DFT results

With PBEsol, we obtain for MoWB8 [C2/m] a V/N of 8.4 Å³ per atom.
With r2SCAN, we obtain for Ir₂NbTa [P4/mmm] (+0.8% biaxial strain in the (001) plane) a V/N of 16.0 Å³ per atom.
With EAM (force field), we obtain for Co2Pt3Ni [C2/m] a V/N of 12.8 Å³ per atom.
Calculations on LiMoN₂ [R3m] (+1% biaxial strain in the (10-10) plane) with SevenNet-l3i5 (machine-learned potential) yield a V/N of 10.0 Å³ per atom.